DFT results

Task: estimate the GGA-PBE result for SnWO5 (#26).
Answer: theoretical largest gap near EF 0.518 eV and theoretical HOMO-LUMO gap 0.518 eV